{"formula": "diamond cubic Si", "sg": "Fd-3m", "case": "Al on Si's site next to Bi on Si's site, charge 0, atom: Si with 3 Si at 2.34 Å and 1 Al at 2.39 Å, 2.4 Å from the defect", "xc": "HSE06 ΔSCF on r²SCAN geometries", "remark": "such values missed their lab check; one k-point can split like atoms by about 0.3 eV; the frozen core may make Si's shifts 10 to 20% too large", "core-level Si 2p binding-energy shift (relative to the perfect crystal) [eV]": -0.53}
{"formula": "the reaction CH3CH(CH3)NCH* → CH3CH(CH2)NCH* + H* on Al/Co-terminated CoAl(110)", "xc": "rev-vdW-DF2", "C-H distance in the transition state (breaking bond) [Å]": 1.54, "magnitude of the transition state's imaginary frequency (rigid slab) [cm-1]": 1004, "net Bader charge on the adsorbate in the transition state [e]": -1.18, "zero-point correction to the forward barrier [eV]": -0.17}
{"formula": "iPrOH adsorbed on β-Si3N4(0001) with 6.0 OH and 6.0 NH per nm²", "case": "coverage 0.67 per nm², intact", "xc": "rev-vdW-DF2//r²SCAN+rVV10", "remark": "not checked against measurements; the surface is metastable, as it has a lower form", "adsorption energy (negative if bound) [eV]": -0.79}
{"formula": "HfF4(100)", "case": "reaction Hf(CH3)4* → Hf vacancy + Hf(CH3)4(g) at a top Hf atom (originally bonded to 6 F), 1.52 nm² cell", "xc": "RPBE//r²SCAN+rVV10", "remark": "not checked against measurements", "desorption energy of the etch product [eV]": -1.20}
{"formula": "ordered Hf₀.₅Zr₀.₅O₂", "sg": "Pc", "case": "Ti substitutional on Hf (Ti_{Hf}), polar orthorhombic phase, Hf and Zr in alternate (001) planes, charge +2, spin 1, about C1 symmetry, nucleus: Zr with 7 O at 2.10 to 2.23 Å, 2.19 Å from the atom with the most spin", "xc": "PBEsol on HSE06 geometries", "remark": "hardly checked against measurements for such a metal; a lower, rearranged state exists; the isotropic part lacks core polarization", "axial ⁹¹Zr hyperfine coupling b (A∥ = a + 2b) [MHz]": 0.20}
{"formula": "W", "sg": "Im3̄m", "case": "under a constant hydrostatic tension of 2 GPa, in tension along [100], other stresses relaxed, stress and strain counted from the hydrostatic state", "xc": "r2SCAN meta-GGA", "distance between the W-W neighbours that the load stretches most (at 12.5% tensile strain) [Å]": 3.570, "distance between the W-W neighbours that the load stretches most (at 15% tensile strain) [Å]": 3.650, "distance between the W-W neighbours that the load stretches most (at 17.5% tensile strain) [Å]": 3.729, "distance between the W-W neighbours that the load stretches most (at 20% tensile strain) [Å]": 3.808}
{"formula": "amorphous indium gallium oxide with an atomic In:Ga ratio of 1:1", "case": "In atom (bonded to 5 O; 3.71 Å from the defect) at an O vacancy (charge +2; the missing O was bonded to 1 In and 2 Ga; nearest metals Ga at 1.7 Å, Ga at 1.8 Å, In at 2.1 Å, Ga at 3.0 Å and Ga at 3.2 Å)", "xc": "HSE06 on r²SCAN geometries", "remark": "such values missed their lab check, which had only other elements; a learned potential made the glass", "quadrupole coupling C_Q of ¹¹⁵In [MHz]": 285}
{"formula": "P(CH3)2 adsorbed on Al-terminated θ-CuAl2(001)", "xc": "r²SCAN+rVV10//rev-vdW-DF2", "remark": "the same calculation in rev-vdW-DF2 missed its lab check", "formation energy (against CH4(g), PH3(g) and H2(g)) [eV]": -0.18}
{"formula": "vapor-phase InH₂(OH₂) splitting into neutral InH₂ and H₂O fragments", "xc": "ωB97M-V//ωB97X-D3(BJ)", "remark": "not checked against measurements", "bond dissociation energy at 0 K [eV]": 0.35}
{"formula": "gaseous Zn(nBu)⁻", "case": "singlet, anion of: butylzinc", "xc": "ωB97X-D3(BJ)", "Hirshfeld charge on the Zn atom [e]": -0.44, "Hirshfeld charge on the butyl ligand [e]": -0.56}
{"formula": "clean Si(001)-(2×1) apart from the reaction site", "case": "reaction H* + H* → H2(g) (recombinative desorption) at neighbouring atoms of two dimers in one row (Ge-H and Ge-H), 2.36 nm² cell", "xc": "transition-state theory on HSE06-D3(BJ)//r²SCAN+rVV10", "remark": "r2SCAN+rVV10 missed its lab check on barriers; a state with two lone dangling bonds may have a lower, spin-polarized form", "log10 of the rate constant of crossing the barrier in s⁻¹ (400 °C)": 1.0, "log10 of the rate constant of crossing the barrier in s⁻¹ (600 °C)": 3.8, "log10 of the rate constant of crossing the barrier in s⁻¹ (800 °C)": 5.6, "log10 of the rate constant of crossing the barrier in s⁻¹ (1000 °C)": 6.8}
{"formula": "Ta-terminated rock-salt TaN(111) / hcp Ru(0001) junction", "case": "listed from the bottom up, matched at 3:4 surface cells, strained by up to 0.2%, each crystal's close-packed rows turned from the last one's by 30°", "xc": "DFT (PBEsol)", "remark": "the same calculation in r2SCAN missed its lab check; an idealized interface", "work of adhesion (between the lower TaN and the upper Ru) [J/m²]": 6.01}
{"formula": "free pair of neutral rhodium and hafnium atoms", "case": "lowest electronic state found, head-on collision, by centre-of-mass energy", "xc": "scalar-relativistic MP2", "remark": "not checked against measurements; lacks spin-orbit coupling, which matters here; less sure, as one determinant describes the pair poorly", "distance of closest approach (at 100 eV) [Å]": 1.140}
{"formula": "gas-phase reaction Ti(iPr)(OMe)3 → TiH(OMe)3 + propene", "xc": "CCSD(T)//PBE0-D3(BJ)", "remark": "not checked against measurements", "reaction enthalpy at 298 K [kJ/mol]": 114.8}
{"formula": "methylated a-SiO₂ (SiOCH model) with 2.8 Si-CH₃ and 1.4 OH per nm²", "case": "bis(tert-butylimido)bis(dimethylamido)molybdenum adsorbed, 1.45 nm² cell", "xc": "r²SCAN+rVV10", "remark": "one patch of a glass that a learned potential made; the slab may have a lower form", "change in the cell's dipole moment on adsorption (positive if its positive end points outward) [e Å]": 0.42, "zero-point correction to the adsorption energy [eV]": 0.06, "harmonic entropy of adsorption (250 °C, 1 bar) [J/(mol K)]": -235}
{"formula": "the reaction Ti(NH3)Cl2* → Ti(NH2)Cl2* + H* on N/Ti-terminated TiN(100)", "xc": "rev-vdW-DF2", "remark": "this method missed its lab check", "activation barrier from the adsorbed reactant [eV]": 0.67}
{"formula": "amorphous 5:1:3 indium-gallium-zinc oxide", "case": "H atom (of a hydroxyl; nearest O at 0.991 and 1.78 Å; its O has Zn at 2.00 Å (which has 3 O), Zn at 2.11 Å (4 O), Zn at 2.16 Å (5 O)) at interstitial H (charge -1; as a hydroxyl; nearest metals Zn at 2.3 Å, Zn at 2.6 Å, Zn at 2.6 Å, In at 2.7 Å and Ga at 3.0 Å)", "xc": "HSE06 on r²SCAN geometries", "remark": "such values missed their lab check, which had only other elements; a learned potential made the glass; it may ionize in a larger cell; metals trap two of the electrons, and in HSE06 such forms are almost never as stable as charge +1", "quadrupole coupling C_Q of ²H [MHz]": 0.222, "field-gradient asymmetry η": 0.05}
{"formula": "monoclinic ZrO₂", "sg": "P2₁/c", "case": "Si substitutional on Zr (Si_{Zr}), charge +1, spin 1/2, about C1 symmetry, nucleus: O with 1 Si at 1.62 Å and 2 Zr at 2.17 to 2.19 Å, 2.73 Å from the atom with the most spin", "xc": "HSE06 hybrid DFT", "principal ¹⁷O hyperfine value (smallest in size) [MHz]": -2.66, "principal ¹⁷O hyperfine value (middle in size) [MHz]": -2.73, "principal ¹⁷O hyperfine value (largest in size) [MHz]": -11.8, "core-polarization part of the isotropic ¹⁷O hyperfine coupling [MHz]": 2.16}
{"formula": "PF₃* → PF₂* + F* on Co(0001)", "xc": "rev-vdW-DF2", "remark": "not checked against measurements", "reaction energy (each species adsorbed separately) [eV]": 0.04}
{"formula": "low-density amorphous InGaZnO₄ (4.75 g/cm³)", "case": "O atom (bonded to 2 In and 1 Ga at 1.84 to 2.14 Å), defect-free, quenched sample 2", "xc": "LAK on r²SCAN geometries", "remark": "such values missed their lab check; a learned potential made the glass", "quadrupole coupling C_Q of ¹⁷O [MHz]": 4.00}
{"formula": "the gas-phase dissociative electron attachment e⁻ + MoO2(NEt2) → MoO(NEt2)⁻ + O", "xc": "ωB97M-V//ωB97X-D3(BJ)", "remark": "not checked against measurements", "thermochemical threshold energy at 0 K [eV]": 5.64}
{"formula": "thermal ALD cycle Mo(CO)₆ → purge → Si₂H₆ → purge for MoSi₂ on Si-terminated MoSi₂(112) of the tetragonal phase", "case": "doses: 10 Pa for 2 s then 100 Pa for 10 s, with 5 s purges", "xc": "a mean-field microkinetic model on RPBE//rev-vdW-DF2 (worse than guessing on published processes)", "remark": "this model missed its lab check; the model has no sink for the precursor's carbon, so any that stays limits growth; saturation is unsure, as dense layers rebuild the surface; no growth of MoSi2; that may be false, as this functional puts deposition too far uphill", "net Mo growth per cycle (400 °C) [atoms/nm²]": 0.00, "net Si growth per cycle (400 °C) [atoms/nm²]": 0.00}
{"formula": "free-standing (101) slab of tetragonal (P42/nmc) HfO₂ with 2 cation layers", "case": "indexed on a 3.6 × 3.6 × 5.2 Å cell, with 4 H2O taken up on each face per 45 Å² cell", "xc": "one-shot HSE06 on r²SCAN+rVV10 orbitals and geometries", "remark": "the same calculation in r2SCAN+rVV10 missed its lab check; it may have no barrier to the lower form; only metastable", "surface energy (mean of both faces, relative to the crystal and free H2O at 0 K) [J/m²]": -0.21, "energy change from the bare film (per H2O taken up, negative if favorable) [eV]": -0.943}
{"formula": "gas-phase silylation Rh(hfac)(CO)2 + SiH4 → Rh(SiH3)(CO)2 + Hhfac", "case": "Hhfac: hexafluoroacetylacetone (enol), hfac: hexafluoroacetylacetonate", "xc": "ωB97X-D3(BJ)", "Rh-Si distance (new bond in the first product) [Å]": 2.29, "Rh-Si Mayer bond order (new bond in the first product)": 1.06, "Hirshfeld charge on the Rh in the first product [e]": 0.07, "H-O distance (new bond in the second product) [Å]": 0.99, "H-O Mayer bond order (new bond in the second product)": 0.88}